| formula | case | method | remark | energy relative to the wurtzite phase [meV per formula unit] |
|---|---|---|---|---|
| rs-AlN with 4.17 cation% Zn and 4.17 cation% Si | stress-free, one quasi-random Al44Zn2Si2N48 cell | r2SCAN+rVV10 | this method missed its lab check | 361.6 |
| planar-constrained hexagonal h-AlN with 4.17% of the cations replaced by Zn and 4.17% by Hf | stress-free, one quasi-random Al44Zn2Hf2N48 cell | r2SCAN | not checked against measurements | 213.7 |